DFT results

| Formula | Space group | Theory | Result |
|---|---|---|---|
| Mg2V4O9 | C2/c | r²SCAN+U | saturation magnetic polarisation Js 0.47 T; spin polarization at EF 100 % |
| La4IrAsSe2 | P2/m, monoclinic | r²SCAN+rVV10 | resistivity × MFP, worst axis 36.8 ×10⁻¹⁶ Ω m² |
| LiNbCoAl | F-43m, cubic | DFT (r2SCAN) | B/G 1.52; vl 6.99 km s⁻¹; shear wave velocity 4.14 km s⁻¹; mean sound speed 4.58 km s⁻¹; ΘD 581 K; minimum phonon thermal conductivity 1.5 W/m-K |
| Bi2OsO6 | P-1 | DFT (r2SCAN) | first-neighbor distance r(Os–O) 1.88 Å; first-neighbor distance r(Bi–O) 2.22 Å |